Computed values

We ran PET-OMAD-S (machine-learned potential) on SnPbSi2Ge4 (I-4) and found that its atomic volume is 25.1 A^3/atom.
We ran MACE-MPA-0 (machine-learned potential) on AgSe (F-43m) and found that its atomic volume is 27.7 A^3/atom.
When zinc-blende CGe is calculated with r2SCAN, the atomic volume is 12.0 A^3/atom.
We ran PBE on Al2As3In4P2Sb (P1) and found that its atomic volume is 27.3 A^3/atom.